[RPBE on r2SCAN geometries] Ga at an Ta site in a-Ir45Ta55, mean over sites (remark: not checked against measurements; a learned potential made the glass; some hops end in hardly any well; only 2 sites gave a value; sites were chosen for an easy hop of the host's atom): activation barrier for a jump into an adjacent vacant Ta site = 0.10 eV
[r2SCAN-D4//ωB97X-D3(BJ)] the gas-phase ion-pair formation e⁻ + Ti(MeCp)H3 → TiH3⁺ (rearranged) + MeCp⁻ + e⁻ (remark: not checked against measurements): thermochemical reaction threshold ΔE(0 K) = 9.65 eV
[r2SCAN on HSE06 geometries] monoclinic HfO2 (space group P21/c), vacancy–Nb defect pair (V_O–Nb_Hf), charge +2, spin 1/2, on the O site with 3 Hf at a mean 2.08 Å, about C1 symmetry, nucleus: Hf with 7 O at 2.04 to 2.30 Å, 3.48 Å from the atom with the most spin (remark: hardly checked against measurements for such a metal; the isotropic part lacks core polarization): Hf-177 isotropic HFCC = 19.9 MHz, axial part (A∥ − A_iso)/2 of the ¹⁷⁷Hf hyperfine tensor = 0.83 MHz
[r2SCAN with HSE06 band edges] magnesium zinc oxide (MgZnO2) (space group Pmc21), Ru-for-Zn substitution (Ru_Zn), an ordered alloy: maximum stable charge state, q_max = 3 e, q_min (lowest stable charge state) = 0.00 e
[r2SCAN+rVV10] wurtzite AlN(0001) sandwiched between short-circuited Ru(0001) electrodes, 8 cation planes thick, hcp Ru strained to fit the film, abrupt single-domain model, with 1/3 N added for each outermost cation at its top interface, polarized toward the top interface, planes counted from the interface that the polarization points away from (remark: not checked against measurements): out-of-plane polar displacement of cations relative to anions in cation layer 7 = 0.59 angstrom, out-of-plane polar displacement of cations relative to anions in cation layer 8 = 0.60 angstrom
[RPBE//r2SCAN+rVV10] otherwise clean Si(001)-2×1 with one C atom substituted at the nearest equivalent top-layer site that is not bonded to the site, reaction PH2* → PH* + H* (decomposition of an adsorbed fragment; the group's H moves to a surface Si atom that is two bonds from its site) at the two atoms of one dimer (Si-PH2 and Si-H), 2.36 nm² cell (remark: not checked against measurements; a bare dimer is flat rather than buckled in some state): energy of reaction = 0.39 eV, ΔEr to the product at the lowest-energy site found = -0.35 eV
[optB88-vdW//rev-vdW-DF2] CH3CHOH adsorbed on Mo(110) precovered with 2.9 (CH3)3CN per nm², 1.75 nm² cell (remark: the same calculation in rev-vdW-DF2 missed its lab check on clean surfaces): formation energy (gas-phase references: CH4, H2O, H2) = 1.30 eV
[r2SCAN] wurtzite GaN (space group P63mc), vacancy–In defect pair (V_N–In_Ga), charge +3 (remark: such values missed their lab check): N 1s BE(defective) − BE(pristine), initial state only, 2-atom mean for the lower-valued of 2 kinds of site at 2.5 Å from the defect centre = 1.24 eV, N 1s BE(defective) − BE(pristine), initial state only, single atom, higher-valued of 2 kinds of site at 2.5 Å from the defect centre = 1.30 eV, initial-state ΔBE(N 1s) vs. defect-free crystal (single atom at r = 3.0 Å from defect center) = 1.45 eV, average change in nitrogen 1s binding energy from its perfect-crystal value for 4 atoms 3.4 Å from the defect center (initial-state approximation) = 1.44 eV, average change in nitrogen 1s binding energy from its perfect-crystal value for 2 atoms 4.1 Å from the defect center (initial-state approximation) = 1.38 eV
[r2SCAN+rVV10] β-Si3N4(0001) with NH2 and NH coverages of 6.0 and 6.0 nm⁻², band of the N-H stretch of weakly hydrogen-bonded NH bonded to two Si (one mode per cell) at the reacting site after the step N-H* + Ru(EtCp)(dmpd) → N-Ru(EtCp)* + Hdmpd (dmpd = 2,4-dimethylpentadienyl), 1.5 nm² cell (remark: such values missed their lab check in r2SCAN+rVV10; the product may have lower forms): ω_harm = 3402 cm-1, harmonic band position after H → D exchange = 2485 cm-1
[HSE06] N vacancy near the interface of Si3N4 on the polar faces of GaN, 1.4 Å into the GaN from interface 1, the Ga face, (0001), of GaN against Si3N4 (remark: one site in one model; the defect moves or rebonds away from this site; this method missed its lab check): E(+1/-1) − EV, with EV of GaN = 2.60 eV
[ωB97X-D3(BJ)] gaseous NbH(BH2NC(CH3)3)(N(CH3)2)3 (remark: a species has a lower, rearranged form): μ = 2.19 D
[r2SCAN] excess Mo atom in non-crystalline ZrSiO4, charge +2, mean over cells' lowest sites (remark: a learned potential made the glass): net Bader charge of Mo = 1.56 e, total magnetisation = 3 μB
[HSE06 on r2SCAN geometries] amorphous ternary oxide containing gallium and zinc in a mole ratio of 2 to 1, Ga atom (neighbours O at 1.85, 1.91, 1.96 and 2.14 Å; nearest metal Ga at 2.79 Å; 1.73 Å from the defect) with the most spin in its sphere at an O vacancy (charge +1; the missing O was bonded to 2 Ga and 1 Zn; nearest metals Ga at 1.7 Å, Zn at 2.3 Å, Ga at 3.1 Å, Ga at 3.3 Å and Ga at 3.4 Å) (remark: not checked against measurements; a learned potential made the glass; it may ionize in a larger cell; this method's Ga and In couplings were 30 to 70% too small in two measured radicals; the isotropic part lacks core polarization; this form is never the stable one in HSE06): A_iso(⁶⁹Ga) = 3081 MHz, gallium-69 principal hyperfine value of least magnitude = 3017 MHz, principal ⁶⁹Ga hyperfine coupling constant of intermediate magnitude = 3018 MHz, gallium-69 principal hyperfine parameter A of largest magnitude = 3209 MHz
[LAK ΔSCF on r2SCAN geometries] amorphous In-Ga-Zn-O (In:Ga:Zn = 5:1:3), In atom (with a share of the trapped electrons; neighbours O at 2.08, 2.10, 2.14 and 2.25 Å; nearest metal In at 2.84 Å; 4.87 Å from the defect) at interstitial H (charge -1; as a hydroxyl; nearest metals In at 2.5 Å, In at 2.5 Å, Zn at 2.5 Å, In at 2.6 Å and In at 2.7 Å) (remark: not checked against measurements; a learned potential made the glass; it may ionize in a larger cell; metals trap two of the electrons, and in HSE06 such forms are almost never as stable as charge +1; includes a lasting rearrangement of the glass; without the cell's charged background, about 0.2 eV higher per unit of positive charge): indium 3d core-level binding energy minus its mean value in the film without defects = -0.92 eV
[r2SCAN on r2SCAN+rVV10 geometries] amorphous As2Se3 network, reaction Se-Se + H2 → Se-H + H-Se of one molecule with one Se-Se bond, at one 2.37 Å bond picked as typical, with the attacked Se bonded to 1 Se and 1 As, and the leaving Se to 1 Se and 1 As at an angle of 101° to the bond (remark: not checked against measurements; a learned potential made the glass): energy of the unreacted molecule adjacent to the bond vs. the isolated molecule and guest-free glass = 0.16 eV
[optB88-vdW//rev-vdW-DF2] Al(C2H5)(N(CH3)2) adsorbed on Al-terminated D0₂₃-ZrAl3(110) (remark: the same calculation in rev-vdW-DF2 missed its lab check): formation energy relative to Al(s), CH4(g), NH3(g) and H2(g) = 1.00 eV
[HSE06 on r2SCAN geometries] amorphous ternary oxide containing indium and gallium in a mole ratio of 1 to 5, O atom (bonded to 3 Ga; 3.88 Å from the defect) at interstitial H (charge +1; as a hydroxyl; nearest metals Ga at 2.2 Å, Ga at 2.5 Å, In at 2.6 Å, Ga at 2.8 Å and Ga at 3.0 Å) (remark: such values missed their lab check; a learned potential made the glass): NQCC C_Q for ¹⁷O = 5.02 MHz
[r2SCAN] amorphous In-Ga-Zn-O (In:Ga:Zn = 4:2:3), O atom (bonded to 1 In, 1 Ga and 1 Zn; 3.27 Å from the defect) at an O vacancy holding one H (charge -1; as H on metal; the missing O was bonded to 1 In, 1 Ga and 2 Zn; nearest metals Ga at 1.7 Å, Zn at 1.9 Å, Zn at 1.9 Å, In at 2.6 Å and Ga at 3.2 Å) (remark: not checked against measurements; a learned potential made the glass; metals trap two of the electrons, and in HSE06 such forms are almost never as stable as charge +1; without the cell's charged background, about 0.2 eV higher per unit of positive charge; with the core hole its sign may differ): initial-state O 1s core-level binding energy shift relative to the O average in the defect-free film = -0.08 eV, initial-state ΔBE(O 1s) vs. the same atom without the defect = -0.12 eV
[HSE06-D3(BJ)//r2SCAN+rVV10] hexacoordinate site on the (100) face of ScF3, reaction Sc(OCH3)* + F* + CH3OH(g) → Sc(OCH3)2* + HF(g) at a top Sc atom (originally bonded to 6 F), 1.62 nm² cell (remark: not checked against measurements): ligand-uptake reaction energy = 0.47 eV
[PBEsol on r2SCAN geometries] W(001)/o-Hf0.5Zr0.5O2/W(001) heterostructure with excess O at an areal density of 6.0 nm⁻², Al on W's site (0.6 Å outside the electrode's outer plane that the polarization points towards; nearest its centre are Al at 0.0 Å, O at 1.8 Å and O at 1.8 Å) in a stack (remark: atoms' shifts narrowly missed their lab check; one small model of the interface; the stack has a lower, rebuilt form): defect-induced initial-state O 1s binding-energy shift for one atom 1.8 Å from the defect center (lower-valued of 2 site types at that distance) = -0.59 eV, initial-state O 1s core-level shift (CLS) in binding energy due to the defect for a single atom at 1.8 Å from its centre (higher in value of 2 inequivalent sites there) = -0.41 eV, defect-induced O 1s core-level binding-energy shift without final-state effects, for an individual atom 1.9 Å from the defect centre = 0.32 eV, defect-induced W 4f core-level binding-energy shift without final-state effects, for an individual atom 2.7 Å from the defect centre = -0.01 eV, defect-induced initial-state W 4f binding-energy shift for one atom 2.9 Å from the defect center (lower-valued of 2 site types at that distance) = 0.02 eV, initial-state W 4f core-level shift (CLS) in binding energy due to the defect for a single atom at 2.9 Å from its centre (higher in value of 2 inequivalent sites there) = 0.08 eV
[HSE06 ΔSCF] a-HfO2/a-Al2O3 stack, O atom (bonded to 1 Al at 1.80 Å and 3 Hf at 2.21 to 2.33 Å; 2.6 Å from the defect's centre; 1.5 Å into the amorphous HfO2 from the interface) at interstitial H (charge -1; 0.1 Å into the amorphous HfO2 from the interface) in a stack (remark: atoms' shifts narrowly missed their lab check; one small model of the interface; includes a wider rearrangement of the stack): ΔEB(O 1s) relative to the same atom in the defect-free system = -0.16 eV
[RPBE//rev-vdW-DF2] splitting of surface-bound Ni(CH2CHCH2)2 into adsorbed Ni(CH2CHCH2)(CH2CCH2) and one hydrogen adatom on the silicon-terminated (111) face of NiSi2 precovered with 7.8 chlorine atoms per square nanometer, 1.15 nm² cell (remark: the surface itself rearranges; the layer rearranges into a higher form than its reference, and a lower one may exist): apparent activation barrier, referenced to the gas-phase reactant = 4.00 eV
[r2SCAN + one-dimensional multiphonon theory with HSE06 coupling] β-Ga2O3 (space group C2/m), P on O's site, on the O site with 3 Ga neighbours at a mean 1.91 Å, net spin 1 μB at charge 0 and 0 μB at charge -1 (remark: one charge is never the lowest (negative U); depends on where the coupling is taken; such values missed their lab check badly, and real capture can be far faster): electron capture cross section by direct multiphonon emission at 300 K for the defect in charge state 0 = 3.4e-15 cm²
[DD-r2SCAN] C-type Sc2O3, Ge interstitial (Ge_i), in the lowest form on its migration path (remark: not checked against measurements): defect relaxation volume in charge state +4 at EF = E_VBM = 11.8 Å3, relaxation volume in charge state +4 with the Fermi level at the conduction band minimum = 17.0 Å3
[ωB97M-V/SMD//B3LYP-D4] the aqueous cleavage of the Ge-O bond of Ge(SiH3)3-OH (a cluster model of SiGe) by F⁻, 3 further explicit waters, etchant at 1 mol/L, associative path (remark: this method missed its lab check; no saddle was found, so a constrained structure stands in for it): free energy of the Ge–F bond-forming transition state TS1 relative to the isolated reactants at 25 °C = 62.0 kJ/mol
[BEEF-vdW on rev-vdW-DF2 geometries] bare Ni(111), ordered monolayer of the sulfonic acid C8H18O3S (R-SO3H → RSO3* + ½ H2, R = octyl), 3.85 molecules per nm², 1 per cell (remark: not checked against measurements): SAM formation energy per molecule vs the unfunctionalized surface and gas-phase precursor (negative if exothermic) = -1.04 eV, work function of the surface without the monolayer = 5.28 eV
[LAK with a full core hole on r2SCAN geometries] amorphous In-Ga-Zn-O (In:Ga:Zn = 2:1:3), O atom (neighbours Ga at 1.84 Å (which has 4 O), Zn at 2.03 Å (4 O), In at 2.17 Å (6 O), In at 2.20 Å (6 O)), defect-free, quenched sample 3, 1 eV broadening, energy scale calibrated to ZnO's measured peak (remark: such values missed their lab check; a learned potential made the glass): leading-edge position of the O K-edge XAS at σ_abs = 0.25 Mb = 532.44 eV, spectral centroid Ec of the oxygen K-edge absorption in the range 528 to 548 eV = 538.85 eV, photon energy of the 1st of 4 absorption maxima at the oxygen K edge = 534.2 eV, absorption peak position E_peak at the O K edge (peak 2 of 4) = 537.6 eV, E_peak (O K-edge absorption, peak 3 of 4) = 540.3 eV, energy position of peak 4 of 4 in the O K-edge X-ray absorption near-edge structure = 544.8 eV
[rev-vdW-DF2] Al(CH3)2(ads) on RuAl(100) (Al-term., 1.9 PF3/nm² preadsorbed), 1.07 nm² cell (remark: this method missed its lab check on clean surfaces): formation energy, ΔE_form, using solid Al, CH4 gas and H2 gas as references = 0.37 eV, weakening of adsorption relative to the clean surface (positive if weaker) = -0.48 eV
[PBEsol] adsorbate-free (001) face of monoclinic-phase WO3, band of the Mo-Cl stretch of Cl bonded to Mo (mixed with the W-O stretch of O bonded to Mo and W; one mode per cell) at the reacting site after the step MoO2Cl2 → MoO2Cl* + Cl*, 1.1 nm² cell (remark: such values missed their lab check in r2SCAN+rVV10; the product may have lower forms): ω_harm = 468 cm-1
[r2SCAN] Pd2Al3 intermetallic (space group P-3m1), free-standing [10-10] nanowire (d = 0.44 nm), 7 atoms per repeat, as Al4Pd3, 300 K, current along the wire (remark: not checked against measurements; partly reconstructed from the ideal cut; magnetic here, unlike the bulk, perhaps spuriously; another spin state competes): ballistic Landauer conductance = 1.49 G₀, Sharvin conductance per unit cross section GSh/A = 0.758 ×10¹⁵ S/m², ballistic G/A as a fraction of the bulk value = 1.38, ratio of electrical conductivity to that of the bulk for a common constant relaxation time = 1.36, G↑/(G↑ + G↓) in the ballistic limit (↑ = majority spin) = 66 %
[r2SCAN+rVV10] zinc-blende ZnS(110), with one H2S for each top Zn, a third of them split into SH and H, band of the rock of CH3 bonded to Si (mixed with the antisymmetric Si-C stretch of CH3 bonded to Si; the 2nd highest in wavenumber of 3 such; 2 modes per cell) at the reacting site after the step S-H* + SiMe3(NMe2) → S-SiMe3* + HNMe2, 1.2 nm² cell (remark: the product may have lower forms): harmonic frequency ω of the band's lowest-frequency mode = 760 cm-1, position of the band's highest-lying mode in the harmonic approximation = 786 cm-1, harmonic frequency ω seen with the IR field perpendicular to the surface plane = 764 cm-1, harmonic frequency for in-plane polarization = 776 cm-1
[RPBE//rev-vdW-DF2] surface reaction CHCHCHC_ads → CCHCHC_ads + H_ads on single-crystal Rh(100): energy barrier for the surface reaction from the adsorbed initial state = 0.38 eV